Computed values

PBEsol gives S_Mo at the 71° mixed 1/2⟨111⟩ dislocation in molybdenum in Im-3m (b = 1/2⟨111⟩, line direction ⟨111⟩, slip plane (110), defect spacing of 8.1 Å along the line) a S nearest-neighbour distance at the dislocation core of 2.32 Å, a Löwdin atomic charge of S at the dislocation core of 0.05 e, a distance from the dislocation core center to the most stable site of 1.1 Å and an excess Voronoi volume of its most stable site in the clean dislocation core of -3.4 %.

r²SCAN gives S substituting for As at the Ga core of the Lomer edge dislocation in gallium monoarsenide in F-43m (Burgers vector 1/2⟨110⟩, line along ⟨110⟩, glide plane (001), core structure: 5/7 ring, one defect per 16.0 Å of line) (remark: the crystal between the cell's cores is strongly sheared) a shortest bond length of S at the dislocation core in the +1 charge state of 2.34 Å, a Loewdin partial charge of the sulfur atom at the dislocation core, for overall defect charge +1 of -0.08 e, a distance of the lowest-energy site from the dislocation core centre, charge state +1 of 3.5 Å and an excess Voronoi volume, in the undecorated dislocation core, of the lowest-energy site for defect charge +1 of -6.0 %.

PBEsol predicts that S_i at the pure screw dislocation, b = (1/2)⟨111⟩, in wolfram in Im-3m (dislocation with b = 1/2⟨111⟩ lying along ⟨111⟩, defect–image distance 8.2 Å along the line) has a S nearest-neighbour distance in bulk of 2.12 Å and a Lowdin charge of S, bulk of 0.38 e.

PBEsol gives S_i at the pure edge dislocation, b = (1/2)⟨110⟩, in elemental rhodium in Fm-3m (b = 1/2⟨110⟩, line direction ⟨112⟩, slip plane (111), defect spacing of 9.3 Å along the line) a S nearest-neighbour distance in bulk of 2.12 Å and a Lowdin charge of S, bulk of 0.46 e.

PBEsol predicts that S on Ru's site at the prismatic ⟨a⟩ edge dislocation in Ru in P63/mmc (Burgers vector 1/3⟨11-20⟩, line along [0001], glide plane (1-100), one defect per 8.5 Å of line) has a S nearest-neighbour distance at the dislocation core of 2.2 Å, a Löwdin atomic charge of S at the dislocation core of 0.15 e, a distance from the dislocation core center to the most stable site of 2.5 Å and an excess Voronoi volume of its most stable site in the clean dislocation core of 11.1 %.

PBEsol gives S_i at the pure edge dislocation, b = (1/2)⟨110⟩, in iridium in Fm-3m (b = 1/2⟨110⟩, line direction ⟨112⟩, slip plane (111), defect spacing of 9.4 Å along the line) a S nearest-neighbour distance at the dislocation core of 2.25 Å, a Löwdin atomic charge of S at the dislocation core of 0.18 e, a distance from the dislocation core center to the most stable site of 1.2 Å and an excess Voronoi volume of its most stable site in the clean dislocation core of 4.7 %.